DFT results

Ca1 Ga1 Pb1 Pt2 in P4/nmm by v2-sregTM -> D(E) averaged from about 0.2 eV below to about 0.2 eV above E_F 0.501 states/eV per atom
Ge1 In1 Mg2 Sr1 in I4mm by LAK -> D(E) averaged from about 0.2 eV below to about 0.2 eV above E_F 0.235 states/eV per atom
Ag1 Ru1 W2 in Pmm2, pressurized to 4 GPa by DFT-LDA -> D(E) averaged from about 0.2 eV below to about 0.2 eV above E_F 0.737 states/eV per atom, mean Fermi speed 3.937 10⁵ m/s
Si1 Sn1 Ta3 in Cmmm, in the unit cell of Zr3SnSi by GGA-PBEsol (remark: doubtful) -> D(E) averaged from about 0.2 eV below to about 0.2 eV above E_F 0.658 states/eV per atom
Al1 B5 V4 in Amm2, pressurized to 1.5 GPa by GGA-PBEsol -> D(E) averaged from about 0.2 eV below to about 0.2 eV above E_F 0.466 states/eV per atom
Co1 Cu3 Ti4 in I4mm, (001) plane strained biaxially by +1.6% by HSE -> D(E) averaged from about 0.2 eV below to about 0.2 eV above E_F 0.571 states/eV per atom, strain-induced change in total energy 3.511 meV/atom, average in-plane normal stress (+ tensile, − compressive) 2.373 GPa
Mo1 O2 P1 Sr1 in P4/mmm, pressurized to 4 GPa by mBEEF -> D(E) averaged from about 0.2 eV below to about 0.2 eV above E_F 0.296 states/eV per atom
FeSi-type PtAl, -0.8% axial strain in the [001] direction by PBEsol+SOC -> D(E) averaged from about 0.2 eV below to about 0.2 eV above E_F 0.199 states/eV per atom, strain-induced change in total energy 0.658 meV/atom, uniaxial stress (tension positive) -1.843 GPa
tetragonal Nb4N3, -1.5% axial strain in the [110] direction by optPBE-vdW -> D(E) averaged from about 0.2 eV below to about 0.2 eV above E_F 0.401 states/eV per atom
ZrCoNi2Al4 in P4/mmm by GGA-PBEsol -> D(E) averaged from about 0.2 eV below to about 0.2 eV above E_F 0.529 states/eV per atom
Co5 Mo1 Ta1 W1 in Amm2 by GGA-PBEsol -> D(E) averaged from about 0.2 eV below to about 0.2 eV above E_F 1.028 states/eV per atom, near-E_F spin polarization 7.45 %, modulus of rigidity (Hill average) 107.4 GPa, VRH-averaged elastic modulus E 285.0 GPa, largest local magnetic moment (spin contribution) 0.508 μ_B, Hill-averaged Poisson ratio 0.326
Ag8 Ga1 in I4/mmm by HSEsol -> D(E) averaged from about 0.2 eV below to about 0.2 eV above E_F 0.244 states/eV per atom
Cu4 Hf1 Mg1 in F-43m by LDA (VWN) -> D(E) averaged from about 0.2 eV below to about 0.2 eV above E_F 0.363 states/eV per atom
Mo2 S5 Ta1 Te1 in P3m1 by DFT-LDA -> D(E) averaged from about 0.2 eV below to about 0.2 eV above E_F 0.284 states/eV per atom
Ti3GaC in Pm-3m by rSCAN -> D(E) averaged from about 0.2 eV below to about 0.2 eV above E_F 0.576 states/eV per atom
ordered Tl2Se2.5Te0.5 in I4/m, pressurized to 1 GPa by HSE -> D(E) averaged from about 0.2 eV below to about 0.2 eV above E_F 0.389 states/eV per atom
Cu1 O2 Sr1 in Cmcm by r²SCAN -> D(E) averaged from about 0.2 eV below to about 0.2 eV above E_F 0.361 states/eV per atom, near-E_F spin polarization -68.59 %, largest local magnetic moment (spin contribution) 0.566 μ_B
Sn2 Te3 in R-3m, (0001) plane strained biaxially by -1.5% by r2SCAN+rVV10 (remark: doubtful: it relaxed to a cell whose proportions differ from the given one's by over 8%) -> D(E) averaged from about 0.2 eV below to about 0.2 eV above E_F 0.192 states/eV per atom, strain-induced change in total energy 4.109 meV/atom, average in-plane normal stress (+ tensile, − compressive) -1.383 GPa
Al4 Pt1 Sc2 Si2 in I4/mmm by r²SCAN -> D(E) averaged from about 0.2 eV below to about 0.2 eV above E_F 0.379 states/eV per atom
Cu2 Sc1 Ti1 in P4/mmm by GGA-PBEsol -> D(E) averaged from about 0.2 eV below to about 0.2 eV above E_F 1.110 states/eV per atom, mean Fermi speed 2.374 10⁵ m/s, near-E_F spin polarization 23.09 %, largest local magnetic moment (spin contribution) 0.376 μ_B
S1 Sn1 in Pm-3m by HSE -> D(E) averaged from about 0.2 eV below to about 0.2 eV above E_F 0.372 states/eV per atom, mean Fermi speed 6.512 10⁵ m/s
Cd1 Fe1 Ir2 in Fm-3m by DFT-LDA -> D(E) averaged from about 0.2 eV below to about 0.2 eV above E_F 0.536 states/eV per atom, mean Fermi speed 4.102 10⁵ m/s, near-E_F spin polarization 60.21 %, largest local magnetic moment (spin contribution) 3.071 μ_B
Au1 Hf4 Ni3 in Pm by r²SCAN -> D(E) averaged from about 0.2 eV below to about 0.2 eV above E_F 0.588 states/eV per atom
Co2 Nb3 Ni1 Si3 in P3m1, under uniaxial strain of +2% in the [0001] direction, other dimensions fixed by DFT-LDA -> D(E) averaged from about 0.2 eV below to about 0.2 eV above E_F 0.419 states/eV per atom